{"formula": "(11-20)-oriented CuPt-ordered GaInSb2 surface", "case": "4.5 Å film", "xc": "vdW-DF-cx", "remark": "doubtful: it includes the strain energy of another functional's geometry", "γ_surf [J m-2]": 0.47}